First-principles data

[PBE+D3(BJ)] Bi2Sb2Se3Te3 [C2/m]: mixing enthalpy with respect to C2/m Sb4Se3Te3 and C2/m Bi4Se3Te3 = -3.302 meV/atom
[PBEsol] Bi3SbSe3Te3 [Cm] (remark: doubtful: it includes the strain energy of another functional's geometry): mixing enthalpy with respect to C2/m Sb4Se3Te3 and C2/m Bi4Se3Te3 = -0.171 meV/atom